First-principles data

| Compound | Space group | Case | Theory | Remark | Result |
|---|---|---|---|---|---|
| SrSbP | P4/nmm | +2.4% (001) biaxial strain, out-of-plane dimension fixed | PBEsol | doubtful: the k-mesh, or the interpolation on it, may be too coarse | D(E) averaged from about 0.2 eV below to about 0.2 eV above EF 0.113 states/eV per atom |
| PdNiGe2 | Pmn2_1 | - | SevenNet-0 (machine-learned potential) | - | K0 118 GPa |